{"compound": "monoclinic HfO2", "system": "substitutional beryllium on the hafnium site, charge -2, atom: O with 3 Hf at 2.07 to 2.13 Å, 2.3 Å from the defect", "method": "r2SCAN", "O Bader charge q (ground state) [e]": -1.29, "shift in the QTAIM atomic charge of O from its value in the defect-free crystal [e]": 0.06}
{"compound": "α-cristobalite SiO2(101) with OSiMe3 and OH coverages of 2.4 and 2.4 nm⁻²", "system": "O atom (in O2; bonded to O, and to Si of the surface) of reacted O2 (turned into CH3O2 (with CH3 from the slab, on Si)), coverage 0.61 per nm²", "method": "r2SCAN on r2SCAN+rVV10 geometries", "remark": "one of several forms of this termination; other products may be lower", "ground-state q_Bader(O) [e]": -0.82}
{"compound": "alpha-Al2O3", "space_group": "R-3c", "system": "Zn on Al's site next to a vacancy of O, charge -1", "method": "r2SCAN", "⟨q_Bader⟩ over 2 O atoms at 2.8 Å from the defect centre [e]": -1.69, "⟨q_Bader⟩ over 2 O atoms at 3.0 Å from the defect centre [e]": -1.70, "Bader atomic charge at a single O site (distance to defect centre: 3.1 Å) [e]": -1.71, "⟨q_Bader⟩ over 2 O atoms at 3.3 Å from the defect centre [e]": -1.67, "Bader atomic charge at a single Al site (distance to defect centre: 3.4 Å) [e]": 2.53, "Bader atomic charge at a single Al site (distance to defect centre: 3.8 Å) [e]": 2.52}